SrYAgSe3 (strontium yttrium silver selenide) (C2/m, no. 12), neutral Se antisite on the Ag site (SeAg), 36 atoms per supercell, pure elements as reference by r2SCAN+D3(BJ) => formation energy 1.37 eV
antifluorite Li2S (Fm-3m), neutral Li vacancy, 48-atom cell, S-rich by LDA (remark: doubtful: it includes the strain energy of another functional's geometry) => formation energy 1.32 eV
In6GaP4As3 (P1, no. 1), neutral missing In atom (VIn) (site 1 of 6), 28 atoms per supercell, pure elements as reference by MACE-MPA-0+D3(BJ) (machine-learned potential) => formation energy 2.82 eV
Mg3BN3 (magnesium boron nitride) (P4/mmm, no. 123), neutral missing B atom (VB), 56 atoms per supercell, pure elements as reference by BEEF-vdW (remark: doubtful: it includes the strain energy of another functional's geometry) => formation energy 4.76 eV
Pt6AuGa (P4/mmm), neutral Pt vacancy (next to 4 Au and 8 Pt), 32-atom cell, from the pure elements by GAM (remark: doubtful: it includes the strain energy of another functional's geometry) => formation energy 1.12 eV
Ti8Sn (I4/mmm), neutral Ti vacancy (next to 1 Sn and 11 Ti), 27-atom cell, Sn-rich by HSE06 (remark: doubtful: it includes the strain energy of another functional's geometry) => formation energy 2.61 eV
RbNaO (P4/nmm), neutral Rb vacancy, 24-atom cell, from the pure elements by MACE-MPA-0 (machine-learned potential) => formation energy 0.20 eV
MgSnZn2O4 (magnesium tin zinc oxide) (Cm, no. 8), neutral Zn antisite on the Sn site (ZnSn), 32 atoms per supercell, pure elements as reference by LDA (remark: doubtful: it includes the strain energy of another functional's geometry) => formation energy -1.27 eV
Mg3AgZn8 intermetallic (P3m1, no. 156), neutral missing Mg atom (VMg) (next to 4 Mg and 12 Zn), 36 atoms per supercell, pure elements as reference by BEEF-vdW => formation energy 0.92 eV
InGa2As3 (indium gallium arsenide) (P-4m2, no. 115), neutral native Ga interstitial (Ga_i), 24 atoms per supercell, pure elements as reference by PBEsol+D3 (remark: doubtful: it includes the strain energy of another functional's geometry) => formation energy 2.26 eV
MgCd2ZnSe4 (magnesium cadmium zinc selenide) (Pm, no. 6), neutral missing Zn atom (VZn), 32 atoms per supercell, pure elements as reference by PET-OMAD-S (machine-learned potential) => formation energy 3.20 eV
Sr2LaInTe4 (strontium lanthanum indium telluride) (P2/m, no. 10), neutral missing Sr atom (VSr) (site 2 of 2), 32 atoms per supercell, pure elements as reference by PET-OMat-S+D3(BJ) (machine-learned potential) => formation energy 3.79 eV